Calculated properties

[PET-OMat-S (machine-learned potential)] KLiTe [P4/nmm]: elastic stiffness constant C44 = 10.81 GPa, Poisson's ratio from the Hill-averaged bulk and shear moduli = 0.237, polycrystalline P-wave velocity = 3.380 km s⁻¹, transverse wave speed cT in a polycrystalline solid = 1.984 km s⁻¹, θD from elastic constants = 209.8 K
[PET-MAD-S 1.6 (machine-learned potential)] KAgLa2Cd2F12 [P-6]: elastic stiffness constant C44 = 24.54 GPa, max. Γ phonon freq. (computed cell) = 422.0 cm-1, ΔE_mix vs. P-6 KLaCdF6 and P-6 AgLaCdF6 = 1.145 meV/atom, Poisson's ratio from the Hill-averaged bulk and shear moduli = 0.369, polycrystalline P-wave velocity = 4.507 km s⁻¹, transverse wave speed cT in a polycrystalline solid = 2.055 km s⁻¹
[SevenNet-0 (machine-learned potential)] Ta2GaC [R3m]: elastic stiffness constant C44 = 54.05 GPa, Poisson's ratio from the Hill-averaged bulk and shear moduli = 0.365
[MACE-MPA-0 (machine-learned potential)] ZnSnSbBi [R3m]: elastic stiffness constant C44 = 6.81 GPa, Poisson's ratio from the Hill-averaged bulk and shear moduli = 0.398, polycrystalline P-wave velocity = 2.744 km s⁻¹, transverse wave speed cT in a polycrystalline solid = 1.131 km s⁻¹, θD from elastic constants = 118.0 K
[PET-MAD-S 1.6 (machine-learned potential)] LaPdAuGe2 [P4/nmm]: elastic stiffness constant C44 = 46.00 GPa, Poisson's ratio from the Hill-averaged bulk and shear moduli = 0.342, polycrystalline P-wave velocity = 3.888 km s⁻¹, transverse wave speed cT in a polycrystalline solid = 1.903 km s⁻¹, θD from elastic constants = 234.3 K
[CHGNet 0.3.0 (machine-learned potential)] CoCuO3 [R-3]: elastic stiffness constant C44 = 20.42 GPa, Poisson's ratio from the Hill-averaged bulk and shear moduli = 0.405, polycrystalline P-wave velocity = 5.138 km s⁻¹, transverse wave speed cT in a polycrystalline solid = 2.051 km s⁻¹, θD from elastic constants = 327.5 K
[PET-OMat-S (machine-learned potential)] TiTa2NbC4 [I-4m2]: elastic stiffness constant C44 = 144.2 GPa, Poisson's ratio from the Hill-averaged bulk and shear moduli = 0.251, polycrystalline P-wave velocity = 7.162 km s⁻¹, transverse wave speed cT in a polycrystalline solid = 4.128 km s⁻¹, θD from elastic constants = 612.5 K
[SevenNet-l3i5 (machine-learned potential)] Zn2OSe [I-42d]: elastic stiffness constant C44 = 43.49 GPa, Poisson's ratio from the Hill-averaged bulk and shear moduli = 0.356, polycrystalline P-wave velocity = 4.734 km s⁻¹, transverse wave speed cT in a polycrystalline solid = 2.240 km s⁻¹, θD from elastic constants = 290.0 K
[SevenNet-l3i5 (machine-learned potential)] HfIn2 [I41/amd]: elastic stiffness constant C44 = 26.76 GPa, Poisson's ratio from the Hill-averaged bulk and shear moduli = 0.396, polycrystalline P-wave velocity = 3.297 km s⁻¹, transverse wave speed cT in a polycrystalline solid = 1.368 km s⁻¹, θD from elastic constants = 164.0 K
[MACE-MPA-0 (machine-learned potential)] TiNi3Zn2 [P4/mmm]: elastic stiffness constant C44 = 86.66 GPa, Poisson's ratio from the Hill-averaged bulk and shear moduli = 0.367, polycrystalline P-wave velocity = 5.052 km s⁻¹, transverse wave speed cT in a polycrystalline solid = 2.313 km s⁻¹, θD from elastic constants = 332.7 K
[MACE-MPA-0 (machine-learned potential)] Li2BaO2 [P-3m1]: elastic stiffness constant C44 = 39.69 GPa, Poisson's ratio from the Hill-averaged bulk and shear moduli = 0.303, polycrystalline P-wave velocity = 4.851 km s⁻¹, transverse wave speed cT in a polycrystalline solid = 2.580 km s⁻¹, θD from elastic constants = 355.4 K
[EAM (force field)] Fe5PtPd4 [P4/mmm]: elastic stiffness constant C44 = 86.40 GPa, Poisson's ratio from the Hill-averaged bulk and shear moduli = 0.360, polycrystalline P-wave velocity = 4.758 km s⁻¹, transverse wave speed cT in a polycrystalline solid = 2.228 km s⁻¹, θD from elastic constants = 315.6 K